First-principles data

Q: What does RPBE give for orthorhombic Ba-Pt-Al compound BaPt₂Al₅(100) [Immm] (slab: large)?
A: The DFT (RPBE) adsorption energy for O* is -1.875 eV.

Task: estimate the RPBE result for the (0001) surface of TaMn3 [P3m1].
Answer: DFT (RPBE) adsorption energy for O* -1.64 eV, DFT (RPBE) adsorption energy for N* -1.46 eV and DFT-RPBE ΔΔE_ads(N − O) 0.177 eV

Task: estimate the RPBE result for orthorhombic Mg-Rh-Sn compound Mg₂Rh₃Sn(010) [Cmmm] (slab: large).
Answer: DFT (RPBE) adsorption energy for O* -0.02 eV, ΔE_CO* (RPBE) -2.04 eV and energy of adsorption of O minus that of CO using the Hammer–Hansen–Nørskov revised PBE (RPBE) functional 2.024 eV

Q: What does RPBE give for hexagonal manganese cobalt germanide MnCoGe(112̄0) [P6₃mc] (slab: large)?
A: The DFT (RPBE) adsorption energy for O* is -0.431 eV.

Task: estimate the RPBE result for cubic Fe-Co compound Fe₉Co₇(110) [Pm3̄m].
Answer: DFT (RPBE) adsorption energy for O* -0.585 eV

Q: What does RPBE give for monoclinic Fe-Ga compound Fe₃Ga₄(201̄) [C2/m]?
A: The DFT (RPBE) adsorption energy for O* is -0.14 eV, the DFT (RPBE) adsorption energy for C* is 2.42 eV and the DFT-RPBE ΔΔE_ads(C − O) is 2.56 eV.

Q: What does RPBE give for orthorhombic barium copper oxide BaCu₃O₄(001) [Cmmm] (slab: large) (remark: relaxed again to a volume 9% larger than its try's)?
A: The DFT (RPBE) adsorption energy for O* is 1.71 eV, the ΔE_OH* (RPBE) is -0.06 eV and the energy of adsorption of O minus that of OH using the Hammer–Hansen–Nørskov revised PBE (RPBE) functional is 1.77 eV.

Task: estimate the RPBE result for tetragonal platinum zinc arsenide Pt₅ZnAs(001) [P4/mmm] (slab: large).
Answer: DFT (RPBE) adsorption energy for O* 1.541 eV

Task: estimate the RPBE result for monoclinic Fe-Co-Al compound FeCo₄Al(201̄) [C2/m] (slab: large).
Answer: DFT (RPBE) adsorption energy for O* -0.43 eV

Task: estimate the RPBE result for the (111) surface of Fe6Sn23 [Fm-3m].
Answer: DFT (RPBE) adsorption energy for O* 0.62 eV

Task: estimate the RPBE result for tetragonal palladium germanide Pd₂₁Ge₈ [I4₁/a].
Answer: DFT (RPBE) adsorption energy for O* 1.18 eV and ΔE_CO* (RPBE) -1.27 eV

Task: estimate the RPBE result for cubic zirconium cobalt nitride Zr₄Co₂N(111) [Fd3̄m].
Answer: DFT (RPBE) adsorption energy for O* -2.533 eV